DFT results

r2SCAN predicts that Ag2 Au4 Zn3 in C2/m, no. 12 has a real part of the dielectric constant at a wavelength of 633 nm of -17 and an optical dielectric constant (imaginary part, 633 nm) of 8.0.

r2SCAN+rVV10 gives Bi1 Ca1 Hf1 in P4/nmm, no. 129 a real part of the dielectric constant at a wavelength of 633 nm of -0.05 and an optical dielectric constant (imaginary part, 633 nm) of 15.

r2SCAN predicts that B2 Fe1 Mn2 in Cmmm, no. 65 has a real part of the dielectric constant at a wavelength of 633 nm of -5.3 and an optical dielectric constant (imaginary part, 633 nm) of 21.

r2SCAN predicts that Cr1 Hf2 V3 in R-3m, no. 166 has a real part of the dielectric constant at a wavelength of 633 nm of -1.6 and an optical dielectric constant (imaginary part, 633 nm) of 37.